Relaxed structures from a DFT study of F on C's site next to Ge on Si's site in SiC (P63mc)

They can include metastable forms and reference structures, such as a clean host or a free molecule. Learned potentials proposed many of the starting structures, and made any amorphous part.

A periodic cell (C199FGeSi199, charge +3), relaxed in HSE06:
400
Lattice="15.3642 0 0 -7.6821 13.3058 0 0 0 20.1129" pbc="T T T"
Si 7.682 7.984 -0.002
C 0 -0.001 1.884
C 6.146 0 1.885
C 9.218 0 1.885
C 1.538 2.661 1.885
C 4.612 2.663 1.883
C 7.682 2.662 1.885
C 10.752 2.663 1.883
C 13.826 2.661 1.885
C -3.075 5.324 1.884
C 0 5.325 1.884
C 3.075 5.324 1.884
C 6.146 5.323 1.885
C 9.218 5.323 1.885
C -4.61 7.984 1.885
C -1.539 7.986 1.882
C 1.539 7.986 1.882
C 4.61 7.984 1.885
C 7.682 7.984 1.885
C -6.146 10.645 1.886
C -3.074 10.645 1.885
C 0 10.645 1.885
C 3.073 10.645 1.885
C 6.146 10.645 1.886
C -4.609 13.304 1.883
C 4.609 13.304 1.883
Si 0 1.771 2.495
Si 3.08 1.771 2.496
Si 6.148 1.773 2.507
Si 9.216 1.773 2.507
Si 12.284 1.771 2.496
Si -1.54 4.439 2.495
Si 1.54 4.439 2.495
Si 4.612 4.437 2.507
Si 7.682 4.436 2.509
Si 10.752 4.437 2.507
Si -3.075 7.099 2.507
Si 0 7.107 2.495
Si 3.074 7.099 2.507
Si 6.146 7.098 2.51
Si 9.218 7.098 2.51
Si -4.61 9.758 2.51
Si -1.537 9.761 2.508
Si 1.537 9.761 2.508
Si 4.609 9.758 2.51
Si 7.682 9.757 2.51
Si -6.145 12.417 2.507
Si -3.071 12.418 2.508
Si 0 12.419 2.509
Si 3.071 12.418 2.508
Si 6.145 12.417 2.507
C 0 1.774 4.402
C 3.087 1.767 4.396
C 6.148 1.773 4.403
C 9.216 1.773 4.403
C 12.277 1.767 4.396
C -1.538 4.438 4.401
C 1.538 4.438 4.401
C 4.61 4.436 4.405
C 7.682 4.436 4.405
C 10.754 4.436 4.405
C -3.073 7.098 4.406
C 0 7.116 4.393
C 3.073 7.098 4.406
C 6.146 7.097 4.405
C 9.218 7.097 4.405
C -4.609 9.759 4.405
C -1.537 9.761 4.404
C 1.537 9.761 4.404
C 4.609 9.759 4.405
C 7.682 9.758 4.405
C -6.145 12.42 4.406
C -3.071 12.418 4.404
C 0 12.419 4.404
C 3.07 12.418 4.404
C 6.145 12.42 4.406
Si 6.148 -0.001 5.02
Si 9.216 -0.001 5.02
Si 1.559 2.651 4.959
Si 4.621 2.662 5.016
Si 7.682 2.662 5.019
Si 10.743 2.662 5.016
Si 13.805 2.651 4.959
Si 3.081 5.328 5.015
Si 6.149 5.326 5.021
Si 9.215 5.326 5.021
Si 12.283 5.328 5.015
Si 0 5.353 4.959
Si -1.543 7.994 5.017
Si 1.542 7.994 5.017
Si 4.613 7.986 5.021
Si 7.682 7.984 5.022
Si 10.751 7.986 5.021
Si -3.073 10.645 5.02
Si 0 10.647 5.021
Si 3.073 10.645 5.02
Si 6.146 10.642 5.021
Si 9.218 10.642 5.021
Si -4.604 13.297 5.016
Si 4.604 13.297 5.016
Si 7.682 13.298 5.015
C 0 0.002 6.919
C 6.148 -0.001 6.911
C 9.216 -0.001 6.911
C 1.603 2.626 6.896
C 13.761 2.626 6.896
C 4.621 2.659 6.911
C 7.682 2.66 6.911
C 10.743 2.659 6.911
C -3.074 5.323 6.917
C 3.074 5.323 6.917
C 6.146 5.323 6.912
C 9.217 5.323 6.912
C 0 5.404 6.889
C -4.61 7.985 6.912
C -1.54 7.994 6.911
C 1.54 7.994 6.911
C 4.61 7.985 6.912
C 7.682 7.985 6.912
C -6.146 10.646 6.913
C -3.072 10.646 6.911
C 0 10.646 6.911
C 3.072 10.646 6.911
C 6.146 10.646 6.913
C -4.602 13.299 6.912
C 4.602 13.299 6.912
Ge 0 3.555 7.203
Si 1.55 0.857 7.523
Si 4.619 0.882 7.535
Si 7.682 0.886 7.538
Si 10.745 0.882 7.535
Si 13.814 0.857 7.523
Si 3.111 3.554 7.523
Si 6.156 3.551 7.534
Si 9.208 3.551 7.534
Si 12.253 3.554 7.523
Si -1.56 6.238 7.528
Si 1.56 6.238 7.528
Si 4.619 6.216 7.539
Si 7.682 6.214 7.539
Si 10.744 6.216 7.539
Si -3.079 8.878 7.536
Si 0 8.88 7.537
Si 3.079 8.878 7.536
Si 6.148 8.87 7.539
Si 9.216 8.87 7.539
Si -4.606 11.523 7.534
Si -1.536 11.531 7.539
Si 1.535 11.531 7.539
Si 4.606 11.523 7.534
Si 7.682 11.522 7.539
C 1.527 0.891 9.427
C 4.613 0.886 9.433
C 7.682 0.888 9.433
C 10.751 0.886 9.433
C 13.837 0.891 9.427
C 3.081 3.556 9.427
C 6.152 3.555 9.43
C 9.211 3.555 9.43
C 12.283 3.556 9.427
C -1.539 6.204 9.429
C 1.539 6.203 9.429
C 4.609 6.21 9.433
C 7.682 6.212 9.433
C 10.755 6.21 9.433
C -3.077 8.871 9.431
C 0 8.87 9.433
C 3.077 8.871 9.431
C 6.147 8.872 9.433
C 9.217 8.872 9.433
C -4.612 11.527 9.43
C -1.537 11.53 9.433
C 1.536 11.53 9.433
C 4.612 11.527 9.43
C 7.682 11.537 9.434
F -0.001 3.754 9.566
Si 4.659 2.649 10.067
Si 10.705 2.649 10.067
Si 7.682 2.657 10.061
Si 3.09 5.338 10.073
Si 6.151 5.329 10.06
Si 9.212 5.329 10.06
Si 12.274 5.338 10.073
Si 0 5.521 10.132
Si -1.543 8.012 10.063
Si 1.543 8.012 10.063
Si 4.614 7.988 10.06
Si 7.682 7.985 10.059
Si 10.75 7.988 10.06
Si -3.068 10.644 10.06
Si 0 10.649 10.059
Si 3.068 10.644 10.06
Si 6.147 10.639 10.061
Si 9.217 10.639 10.061
Si -4.573 13.275 10.067
Si -1.527 13.299 10.06
Si 1.526 13.299 10.06
Si 4.573 13.275 10.067
Si 7.682 13.287 10.077
Si 1.826 2.504 10.18
Si 13.538 2.504 10.18
C 6.146 -0.001 11.943
C 9.217 -0.001 11.943
C 4.613 2.661 11.945
C 7.682 2.662 11.942
C 10.75 2.661 11.944
C 0 5.318 11.947
C 3.077 5.324 11.944
C 6.147 5.323 11.942
C 9.217 5.323 11.942
C 12.287 5.324 11.944
C -4.611 7.984 11.942
C -1.538 7.983 11.943
C 1.537 7.983 11.943
C 4.61 7.984 11.942
C 7.682 7.984 11.942
C -6.146 10.644 11.942
C -3.073 10.643 11.942
C 0 10.644 11.942
C 3.073 10.643 11.942
C 6.146 10.644 11.942
C -4.607 13.303 11.944
C 4.607 13.303 11.944
C 7.682 13.302 11.945
C -1.534 2.664 11.954
C 1.534 2.664 11.954
Si 0 1.749 12.588
Si 3.109 1.754 12.607
Si 6.156 1.769 12.582
Si 9.208 1.769 12.582
Si 12.255 1.754 12.607
Si 4.62 4.439 12.582
Si 7.682 4.436 12.578
Si 10.744 4.439 12.582
Si -1.554 4.452 12.588
Si 1.554 4.452 12.588
Si -3.079 7.105 12.581
Si 0 7.123 12.594
Si 3.079 7.105 12.581
Si 6.148 7.098 12.577
Si 9.216 7.098 12.577
Si -4.61 9.757 12.578
Si -1.537 9.763 12.579
Si 1.536 9.763 12.579
Si 4.609 9.757 12.578
Si 7.682 9.755 12.578
Si -6.142 12.407 12.583
Si -3.064 12.411 12.581
Si 0 12.416 12.578
Si 3.063 12.411 12.581
Si 6.141 12.407 12.583
C 0 1.775 14.46
C 3.073 1.774 14.473
C 6.146 1.774 14.466
C 9.218 1.774 14.466
C 12.291 1.774 14.473
C -1.536 4.435 14.462
C 1.536 4.435 14.462
C 4.61 4.435 14.465
C 7.682 4.435 14.464
C 10.754 4.435 14.465
C -3.073 7.096 14.464
C 0 7.096 14.468
C 3.073 7.096 14.464
C 6.146 7.097 14.464
C 9.218 7.097 14.464
C -4.609 9.758 14.464
C -1.537 9.757 14.464
C 1.536 9.757 14.464
C 4.609 9.758 14.464
C 7.682 9.758 14.464
C -6.146 12.419 14.465
C -3.073 12.418 14.465
C 0 12.418 14.464
C 3.072 12.418 14.465
C 6.145 12.419 14.465
Si -1.537 2.662 15.095
Si 1.536 2.662 15.095
Si 4.616 2.664 15.096
Si 7.682 2.663 15.092
Si 10.747 2.664 15.096
Si 0 5.324 15.094
Si 3.078 5.326 15.092
Si 6.148 5.325 15.09
Si 9.216 5.325 15.09
Si 12.286 5.326 15.092
Si -1.54 7.987 15.093
Si 1.54 7.987 15.093
Si 4.612 7.985 15.09
Si 7.682 7.983 15.09
Si 10.752 7.985 15.09
Si -3.074 10.643 15.091
Si 0 10.645 15.091
Si 3.073 10.643 15.091
Si 6.146 10.641 15.091
Si 9.218 10.641 15.091
Si -4.608 13.298 15.096
Si -1.535 13.304 15.092
Si 1.535 13.304 15.092
Si 4.608 13.298 15.096
Si 7.682 13.301 15.093
C 0 0.001 16.971
C 3.073 0 16.973
C 6.146 0 16.972
C 9.218 0 16.972
C 12.291 0 16.973
C -1.536 2.662 16.971
C 1.536 2.662 16.971
C 4.61 2.661 16.973
C 7.682 2.661 16.972
C 10.754 2.661 16.973
C -3.073 5.322 16.971
C 0 5.322 16.971
C 3.072 5.322 16.971
C 6.146 5.323 16.971
C 9.218 5.323 16.971
C -4.61 7.984 16.971
C -1.537 7.984 16.972
C 1.536 7.984 16.972
C 4.609 7.984 16.971
C 7.682 7.984 16.971
C -6.146 10.645 16.971
C -3.073 10.645 16.971
C 0 10.645 16.971
C 3.073 10.645 16.971
C 6.146 10.645 16.971
Si 1.537 0.886 17.602
Si 4.611 0.886 17.602
Si 7.682 0.887 17.602
Si 10.753 0.886 17.602
Si 13.827 0.886 17.602
Si 0 3.549 17.602
Si 3.074 3.549 17.601
Si 6.147 3.55 17.602
Si 9.217 3.55 17.602
Si 12.29 3.549 17.601
Si -1.538 6.211 17.601
Si 1.537 6.211 17.601
Si 4.611 6.211 17.601
Si 7.682 6.211 17.602
Si 10.753 6.211 17.601
Si -3.074 8.871 17.601
Si 0 8.872 17.601
Si 3.074 8.871 17.601
Si 6.146 8.87 17.601
Si 9.218 8.87 17.601
Si -4.609 11.53 17.602
Si -1.536 11.531 17.602
Si 1.536 11.531 17.602
Si 4.609 11.53 17.602
Si 7.682 11.53 17.601
C 1.536 0.887 19.491
C 4.609 0.887 19.491
C 7.682 0.888 19.491
C 10.755 0.887 19.491
C 13.828 0.887 19.491
C 0 3.549 19.492
C 3.073 3.549 19.491
C 6.146 3.549 19.491
C 9.218 3.549 19.491
C 12.291 3.549 19.491
C -1.537 6.21 19.49
C 1.537 6.21 19.49
C 4.61 6.21 19.491
C 7.682 6.21 19.492
C 10.754 6.21 19.491
C -3.074 8.871 19.49
C 0 8.871 19.491
C 3.074 8.871 19.49
C 6.146 8.871 19.492
C 9.218 8.871 19.492
C -4.61 11.531 19.491
C -1.537 11.532 19.491
C 1.536 11.532 19.491
C 4.609 11.531 19.491
C 7.682 11.532 19.491
Si 6.146 0 20.11
Si 9.218 0 20.11
Si 1.538 2.661 20.106
Si 4.611 2.662 20.108
Si 7.682 2.661 20.11
Si 10.753 2.662 20.108
Si 13.826 2.661 20.106
Si -3.075 5.324 20.107
Si 0 5.325 20.106
Si 3.074 5.324 20.108
Si 6.146 5.323 20.11
Si 9.218 5.323 20.11
Si -4.61 7.985 20.11
Si -1.538 7.986 20.107
Si 1.538 7.986 20.107
Si 4.61 7.985 20.11
Si -6.146 10.644 20.11
Si -3.073 10.645 20.11
Si 0 10.646 20.11
Si 3.073 10.645 20.11
Si 6.145 10.644 20.11
Si -7.682 13.304 20.108
Si -4.608 13.304 20.108
Si 4.608 13.304 20.108

A periodic cell (C199FGeSi199, charge +1), relaxed in HSE06:
400
Lattice="15.3642 0 0 -7.6821 13.3058 0 0 0 20.1129" pbc="T T T"
Si 9.216 10.646 -0.002
C -0.002 0.001 1.886
C 3.07 0.003 1.885
C 6.142 0.005 1.885
C 9.218 0.001 1.883
C 12.291 0 1.885
C 1.532 2.651 1.863
C 4.606 2.665 1.888
C 7.681 2.66 1.884
C 10.754 2.661 1.884
C 13.826 2.661 1.883
C -0.022 5.33 1.861
C 3.06 5.329 1.883
C 6.141 5.323 1.888
C 9.213 5.324 1.883
C 12.281 5.326 1.88
C -1.546 7.989 1.879
C 1.52 7.998 1.863
C 4.614 7.992 1.866
C 7.678 7.984 1.885
C 10.748 7.986 1.884
C -3.078 10.649 1.884
C 3.071 10.647 1.881
C 6.144 10.647 1.885
C 9.215 10.647 1.886
C -0.008 10.652 1.88
Si 1.497 4.421 2.448
Si -0.003 1.774 2.511
Si 3.069 1.775 2.508
Si 6.146 1.777 2.513
Si 9.22 1.773 2.511
Si 12.29 1.774 2.512
Si -1.553 4.436 2.5
Si 4.608 4.436 2.495
Si 7.683 4.432 2.51
Si 10.748 4.435 2.509
Si -3.082 7.099 2.509
Si -0.012 7.103 2.494
Si 3.065 7.136 2.452
Si 6.143 7.099 2.509
Si 9.214 7.097 2.512
Si -4.614 9.76 2.513
Si -1.543 9.764 2.509
Si 1.529 9.772 2.501
Si 4.608 9.763 2.509
Si 7.679 9.759 2.514
Si -6.148 12.42 2.514
Si -3.076 12.422 2.513
Si -0.003 12.425 2.51
Si 3.073 12.421 2.511
Si 6.145 12.42 2.514
C 1.482 4.425 4.328
C 3.054 7.145 4.337
C 0.009 1.783 4.411
C 3.073 1.782 4.405
C 6.143 1.786 4.408
C 9.223 1.771 4.403
C 12.296 1.773 4.405
C -1.556 4.436 4.394
C 7.677 4.429 4.399
C 10.747 4.432 4.401
C 4.576 4.454 4.433
C -3.083 7.099 4.403
C -0.014 7.105 4.393
C 6.138 7.092 4.405
C 9.212 7.094 4.406
C -4.614 9.76 4.406
C -1.543 9.765 4.403
C 1.527 9.775 4.395
C 4.607 9.753 4.404
C 7.679 9.755 4.407
C -6.145 12.422 4.407
C -3.075 12.425 4.406
C -0.002 12.429 4.402
C 3.076 12.418 4.405
C 6.15 12.419 4.408
Si 2.998 5.363 4.697
Si 0.004 0.004 5.028
Si 3.072 0.003 5.028
Si 6.144 0.005 5.027
Si 12.295 -0.001 5.027
Si -1.535 2.662 5.025
Si 1.548 2.674 5.022
Si 4.605 2.657 5.037
Si 7.691 2.656 5.027
Si 10.759 2.659 5.025
Si -0.041 5.332 4.997
Si 6.157 5.323 5.03
Si 9.215 5.32 5.027
Si 12.274 5.324 5.021
Si -1.554 7.993 5.022
Si 1.509 8.013 4.998
Si 4.604 7.977 5.019
Si 7.678 7.982 5.029
Si 10.745 7.986 5.027
Si 3.073 10.645 5.025
Si 6.145 10.642 5.028
Si 9.215 10.646 5.027
Si -3.08 10.651 5.026
Si -0.01 10.658 5.021
Si 1.541 13.304 5.026
F 2.442 5.629 6.376
C 0.015 0.018 6.915
C 3.079 0.012 6.915
C 4.664 2.636 6.92
C 7.721 2.633 6.912
C -1.517 2.668 6.913
C 1.601 2.75 6.92
C 10.773 2.654 6.912
C -0.069 5.335 6.901
C 6.241 5.259 6.897
C 9.234 5.314 6.913
C 12.272 5.32 6.908
C 4.565 7.936 6.9
C -1.556 7.995 6.911
C 1.497 8.032 6.899
C 7.674 7.971 6.916
C 10.744 7.985 6.914
C 3.074 10.634 6.912
C 6.141 10.63 6.914
C 9.215 10.646 6.913
C -3.08 10.653 6.913
C -0.008 10.663 6.908
C -1.525 13.301 6.914
C 1.551 13.295 6.912
C 4.62 13.302 6.913
Si 1.56 0.919 7.546
Si 7.702 0.87 7.545
Si 10.766 0.881 7.543
Si 13.836 0.89 7.543
Si 6.208 3.511 7.548
Si 9.241 3.54 7.545
Si 12.3 3.547 7.543
Si -1.593 6.222 7.544
Si 10.748 6.21 7.544
Si 6.127 8.838 7.544
Si -3.092 8.881 7.543
Si -0.038 8.911 7.544
Si 3.067 8.864 7.546
Si 9.208 8.871 7.544
Si -4.616 11.538 7.544
Si -1.542 11.537 7.544
Si 1.541 11.528 7.543
Si 4.612 11.526 7.542
Si 7.683 11.533 7.544
Si 4.628 0.87 7.552
Si 3.211 3.529 7.645
Si 0.012 3.563 7.55
Ge 4.616 6.034 7.621
Si 7.708 6.198 7.551
Si 1.303 6.342 7.559
C 1.543 0.893 9.435
C 4.619 0.881 9.441
C 7.691 0.88 9.437
C 10.761 0.883 9.434
C 13.833 0.887 9.433
C 0.01 3.548 9.437
C 6.161 3.541 9.442
C 9.229 3.544 9.436
C 12.299 3.548 9.434
C -1.538 6.211 9.434
C 1.55 6.2 9.393
C 7.691 6.203 9.442
C 10.758 6.209 9.435
C -3.076 8.872 9.434
C -0.002 8.87 9.433
C 3.078 8.862 9.435
C 6.142 8.861 9.435
C 9.216 8.87 9.435
C -4.61 11.534 9.435
C -1.535 11.529 9.435
C 1.54 11.526 9.434
C 4.611 11.528 9.433
C 7.682 11.531 9.434
C 3.094 3.529 9.497
C 4.634 6.198 9.557
Si 0.003 -0.001 10.055
Si 3.078 0 10.061
Si 4.638 2.645 10.088
Si -1.533 2.658 10.058
Si 1.539 2.653 10.077
Si 7.698 2.653 10.064
Si 10.763 2.657 10.058
Si -0.007 5.313 10.057
Si 3.087 5.311 10.09
Si 6.175 5.307 10.098
Si 9.227 5.317 10.063
Si 12.289 5.32 10.06
Si -1.542 7.987 10.06
Si 1.542 7.993 10.055
Si 4.617 7.985 10.083
Si 7.683 7.978 10.06
Si 10.752 7.983 10.058
Si -6.146 10.644 10.058
Si -3.074 10.646 10.058
Si 0.001 10.646 10.06
Si 3.077 10.642 10.058
Si 6.147 10.64 10.055
Si -1.527 13.3 10.063
Si 1.545 13.301 10.059
Si 4.614 13.303 10.056
C 0.004 -0.001 11.941
C 3.076 0 11.944
C -1.532 2.66 11.942
C 7.691 2.656 11.949
C 10.761 2.658 11.943
C -3.071 5.321 11.943
C 0.005 5.324 11.937
C 9.223 5.318 11.947
C -4.609 7.983 11.942
C -1.537 7.983 11.941
C 1.537 7.977 11.936
C 7.683 7.98 11.945
C -6.145 10.644 11.942
C -3.072 10.644 11.942
C 0.002 10.643 11.942
C 3.076 10.641 11.942
C 6.148 10.642 11.941
C -1.531 13.303 11.946
C 1.542 13.302 11.943
C 4.614 13.303 11.941
C 1.537 2.659 11.955
C 4.621 2.656 11.962
C 3.064 5.32 11.962
C 6.16 5.312 11.971
C 4.611 7.987 11.961
Si 0 1.77 12.577
Si 3.077 1.771 12.58
Si 6.157 1.769 12.584
Si 9.226 1.769 12.575
Si 12.295 1.771 12.572
Si -1.536 4.434 12.57
Si 1.533 4.431 12.584
Si 4.614 4.432 12.585
Si 7.694 4.427 12.588
Si 10.759 4.432 12.574
Si -3.074 7.096 12.572
Si -0.002 7.097 12.571
Si 3.074 7.097 12.582
Si 6.15 7.094 12.582
Si 9.22 7.094 12.574
Si -4.609 9.757 12.572
Si -1.537 9.758 12.572
Si 1.538 9.757 12.57
Si 4.612 9.76 12.58
Si 7.684 9.756 12.572
Si -6.144 12.417 12.572
Si -3.07 12.418 12.574
Si 0.005 12.417 12.574
Si 3.077 12.416 12.572
Si 6.149 12.416 12.57
C 0 1.772 14.465
C 3.074 1.773 14.468
C 6.15 1.772 14.471
C 9.222 1.772 14.465
C 12.293 1.773 14.462
C -1.535 4.435 14.46
C 1.534 4.434 14.47
C 4.609 4.435 14.471
C 7.687 4.431 14.474
C 10.757 4.433 14.464
C -3.073 7.096 14.461
C 0 7.096 14.46
C 3.072 7.097 14.468
C 6.147 7.095 14.47
C 9.219 7.094 14.464
C -4.609 9.757 14.463
C -1.536 9.758 14.461
C 1.537 9.756 14.46
C 4.611 9.759 14.468
C 7.683 9.756 14.463
C -6.145 12.418 14.463
C -3.071 12.419 14.464
C 0.002 12.418 14.464
C 3.075 12.417 14.462
C 6.147 12.418 14.461
Si -1.536 2.66 15.083
Si 1.536 2.659 15.087
Si 4.611 2.659 15.088
Si 7.687 2.658 15.091
Si 10.757 2.659 15.085
Si -3.073 5.322 15.082
Si -0.002 5.323 15.085
Si 3.072 5.322 15.087
Si 6.149 5.321 15.089
Si 9.222 5.321 15.088
Si -4.61 7.983 15.084
Si -1.538 7.984 15.081
Si 1.535 7.984 15.084
Si 4.61 7.984 15.087
Si 7.684 7.983 15.086
Si -6.145 10.644 15.084
Si -3.073 10.645 15.084
Si 0 10.644 15.082
Si 3.074 10.645 15.084
Si 6.148 10.645 15.085
Si -7.682 13.304 15.084
Si -4.608 13.304 15.085
Si -1.534 13.304 15.087
Si 1.539 13.304 15.085
Si 4.611 13.304 15.083
C 3.073 -0.001 16.97
C 6.145 0 16.972
C 9.219 0 16.971
C 12.291 0 16.969
C 15.363 -0.001 16.969
C 1.536 2.66 16.971
C 4.609 2.661 16.973
C 7.683 2.66 16.975
C 10.755 2.661 16.971
C 13.826 2.661 16.968
C -0.003 5.324 16.969
C 3.071 5.323 16.971
C 6.146 5.322 16.973
C 9.218 5.322 16.973
C 12.289 5.322 16.967
C -4.611 7.984 16.969
C -1.54 7.985 16.965
C 1.533 7.985 16.968
C 4.609 7.984 16.971
C 7.682 7.983 16.971
C -6.147 10.645 16.97
C -3.074 10.645 16.969
C -0.001 10.646 16.967
C 3.071 10.646 16.969
C 6.146 10.646 16.97
Si 1.535 0.884 17.595
Si 4.609 0.887 17.599
Si 7.682 0.886 17.6
Si 10.755 0.887 17.598
Si 13.827 0.887 17.596
Si -0.003 3.548 17.593
Si 3.072 3.548 17.596
Si 6.146 3.548 17.6
Si 9.219 3.548 17.6
Si 12.29 3.549 17.597
Si -1.542 6.212 17.592
Si 1.534 6.211 17.593
Si 4.609 6.21 17.596
Si 7.682 6.21 17.599
Si 10.753 6.211 17.597
Si -3.076 8.872 17.596
Si -0.005 8.873 17.592
Si 3.071 8.873 17.594
Si 6.147 8.873 17.595
Si 9.218 8.871 17.598
Si -4.611 11.532 17.598
Si -1.538 11.532 17.597
Si 1.535 11.532 17.597
Si 4.609 11.532 17.597
Si 7.682 11.532 17.598
C 1.534 0.883 19.485
C 4.607 0.889 19.492
C 7.681 0.887 19.491
C 10.754 0.887 19.49
C 13.826 0.888 19.489
C -0.004 3.549 19.484
C 3.07 3.549 19.489
C 6.144 3.549 19.492
C 9.217 3.549 19.492
C 12.289 3.55 19.489
C -1.546 6.215 19.482
C 1.531 6.213 19.485
C 4.607 6.211 19.489
C 7.679 6.21 19.492
C 10.75 6.212 19.489
C -3.079 8.874 19.488
C -0.009 8.876 19.482
C 3.07 8.873 19.485
C 6.147 8.874 19.485
C 9.215 8.872 19.491
C -4.612 11.533 19.491
C -1.541 11.535 19.489
C 1.534 11.533 19.489
C 4.608 11.533 19.489
C 7.68 11.533 19.491
Si 3.07 0 20.109
Si 6.144 0.002 20.11
Si 9.218 0.001 20.109
Si 12.29 0.001 20.11
Si 15.362 0 20.11
Si 1.532 2.655 20.094
Si 4.608 2.663 20.107
Si 7.682 2.66 20.11
Si 10.754 2.661 20.109
Si 13.825 2.661 20.107
Si -0.013 5.327 20.091
Si 3.068 5.325 20.096
Si 6.143 5.323 20.107
Si 9.216 5.323 20.109
Si 12.285 5.325 20.105
Si -1.544 7.988 20.104
Si 1.526 7.992 20.092
Si 4.612 7.99 20.095
Si 7.68 7.985 20.109
Si 10.751 7.986 20.109
Si -3.077 10.647 20.109
Si -0.005 10.649 20.106
Si 3.071 10.647 20.106
Si 6.144 10.647 20.109
